According to HSE06-D3(BJ)//r2SCAN+rVV10, the reaction MeOH → OMe* + H* (dissociative adsorption) on bare, siloxane-bridged (0001) surface of α-quartz SiO2 (1.44 nm² supercell) (remark: not checked against measurements) has a reactant adsorption energy (negative if bound) of -0.23 eV and a reaction energy (from the separated reactants to the product, at the best site found) of 1.87 eV. At the rev-vdW-DF2//r2SCAN+rVV10 level, the reaction SiH2Cl2(g) → SiH2Cl* + Cl* (dissociative adsorption) at the two atoms of one dimer (bare Ge and bare Ge) on 2×1-reconstructed Ge(001), otherwise H-terminated (2.56 nm² surface cell) (remark: not checked against measurements) shows an adsorption energy before reaction (negative if bound) of -0.40 eV and an E_rxn (product vs. separated reactants) of -1.28 eV. According to RPBE//r2SCAN+rVV10, the etch step (*C)3Si(OH) + HCl(g) → (*C)2SiCl(OH) + *CH (HCl breaking the Si-C back bond) on 4H-SiC(0001), with one OH on each top Si atom (0.98 nm² cell) (remark: not checked against measurements; on the hexagonally stacked one of this polytype's two terraces) has a reactant adsorption energy (negative if bound) of 0.01 eV and an energy of reaction (infinitely separated reactants to product) of 3.86 eV. According to rev-vdW-DF2//r2SCAN+rVV10, the reaction aniline → NHPh* + H* (dissociative adsorption) on W(110) clean surface (1.13 nm² surface cell) (remark: not checked against measurements) has an adsorption energy before reaction (negative if bound) of -3.20 eV, an E_rxn (product vs. separated reactants) of -3.30 eV and an energy of reaction from isolated reactants to product, at the best site identified of -3.72 eV. At the RPBE//r2SCAN+rVV10 level, the etch step (*N)2(*NH)Si(CF3) + HF(g) → (*N)2SiF(CF3) + *NH2 (HF breaking the Si-N back bond (to *NH)) on β-Si3N4(0001) with 6.0 NH2 and 6.0 NH per nm² (1.50 nm² cell) (remark: not checked against measurements) shows a reactant adsorption energy (negative if bound) of -0.30 eV and an energy of reaction (infinitely separated reactants to product) of 1.67 eV. According to RPBE//r2SCAN+rVV10, the reaction Si2H6(g) → Si2H5* + H* (dissociative adsorption) at the two atoms of one dimer (bare Si and bare Si) on 2×1-reconstructed Si(001), otherwise Br-terminated (2.36 nm² surface cell) (remark: not checked against measurements) has an adsorption energy before reaction (negative if bound) of 0.24 eV and an E_rxn (product vs. separated reactants) of -1.42 eV. At the rev-vdW-DF2//r2SCAN+rVV10 level, the reaction Si-H* + MoO2Cl2 → Si-MoO2Cl* + HCl (ligand exchange on a hydrogen-ended surface) on H-terminated Si0.5Ge0.5(100)-(2×1) with one H per dimer atom (1.22 nm² surface cell) (remark: not checked against measurements; one random arrangement of the alloy) shows an adsorption energy before reaction (negative if bound) of -0.39 eV, a reaction energy from separated reactants to separated products of 0.58 eV, a reaction energy ΔE, separated reactants → adsorbed products (before desorption) of 0.30 eV and a desorption energy of the volatile product of 0.29 eV. According to ωB97M-V//r2SCAN+rVV10, the ligand transfer F* + GaCl3 → Cl* + GaFCl2, which hands Cl to a top Ga atom (originally bonded to 3 F and 2 O) on surface-fluorinated β-Ga2O3(010), 11.6 F nm⁻² (1.37 nm² surface cell) (remark: not checked against measurements; the surface is metastable, as it has a lower form) has an adsorption energy before reaction (negative if bound) of -1.91 eV and a reaction energy before product desorption, relative to the separated reactants of -1.49 eV. At the HSE06-D3(BJ)//r2SCAN+rVV10 level, the reaction O-H* + AlMe2Cl → O-AlMeCl* + CH4 (first ligand exchange) on hydroxylated monoclinic HfO2(-111), with 2.3 terminal OH and 2.3 bridging OH per nm² (1.31 nm² supercell) (remark: not checked against measurements) shows a reactant adsorption energy (negative if bound) of -2.70 eV, a reaction energy from separated reactants to separated products of -3.57 eV, an E_rxn at the preferred site among those considered (non-interacting reactants to non-interacting products) of -3.74 eV, a ΔE (separated reactants → adsorbed products, before desorption) of -3.70 eV and an energy of desorption of the volatile reaction product of 0.14 eV. At the r2SCAN+rVV10 level, the reaction Si2H6(g) → SiH3* + SiH3* (dissociative adsorption; SiH3 goes to the P atom and SiH3 to the Si atom) at the two atoms of one dimer (bare Si and bare P) on 2×1-reconstructed Si(001), otherwise H-terminated (2.36 nm² surface cell) (remark: not checked against measurements) shows an adsorption energy before reaction (negative if bound) of -0.40 eV and an E_rxn (product vs. separated reactants) of -0.89 eV. According to r2SCAN+rVV10, the etch step NF3(g) → F (on 1 Ti) + NF2 (on 1 Ti) (NF3 breaking its N-F bond) on clean TiC(100) (1.21 nm² surface cell) (remark: not checked against measurements) has an adsorption energy before reaction (negative if bound) of -0.42 eV. According to r2SCAN+rVV10, the ligand transfer O* + CCl4 → O-CCl3* + Cl*, which hands Cl to a top Al atom (originally bonded to 3 O) on amorphous Al2O3 at zero adsorbate coverage (1.11 nm² surface cell) (remark: not checked against measurements; one patch of a glass that a learned potential made) has an adsorption energy before reaction (negative if bound) of -0.67 eV and a product energy with respect to the separated reactants of -2.50 eV.